Calculated properties

GGA-PBE gives the (110) surface of CaO (d_slab = 3.4 Å) a mean nearest-neighbour distance of 2.160 Å, a geometric slab thickness excluding atomic radii of 1.377 Å and a minimum distance between any two atoms of 2.160 Å.
GGA-PBEsol gives the (110) surface of Co₂PtPd (Pmmm) (d_slab = 6.5 Å) a density of states within about 0.2 eV of the Fermi energy of 1.201 states/eV per atom, a spin polarisation of the electronic states near the Fermi level of -76.58 % and a largest atomic spin magnetic moment of 2.008 μ_B.
GGA-PBE gives the (110) surface of InPbTe₂ (P4/mmm) (d_slab = 12.6 Å) (remark: doubtful) a density of states within about 0.2 eV of the Fermi energy of 0.350 states/eV per atom.
GGA-PBE predicts that the (010) surface of Ta₂O₅ (Cmmm) (d_slab = 19.5 Å) has a computed band-gap energy of 0.9 eV. Experiment gives bulk Ta2O5 (phase not stated) a band gap of 4.0 eV.
GGA-PBE predicts that the (110) surface of HfTa₂Mo₂C₅ (C2/m) (d_slab = 8.9 Å) has a mean nearest-neighbour distance of 2.073 Å, a geometric slab thickness excluding atomic radii of 8.170 Å and a minimum distance between any two atoms of 1.877 Å.
GGA-PBEsol gives ordered AlP₀.₂As₀.₆Sb₀.₂ (Cm) a speed of sound (longitudinal, polycrystalline) of 5.779 km s⁻¹, a polycrystalline transverse sound velocity of 3.237 km s⁻¹ and a Debye temperature from elastic constants of 374.4 K.
GGA-PBE gives a neutral gallium vacancy defect in GaAl₆ (C2/m) (35 atoms per supercell) a density of states within about 0.4 eV of the Fermi energy of 0.401 states/eV per atom.
PET-MAD-S 1.6 (machine-learned potential) gives an isolated sheet of alpha-AgF₂ (Pbca) (thickness 1 layer) (remark: doubtful: it includes the strain energy of another functional's geometry) an E_f of -1.2 eV atom⁻¹.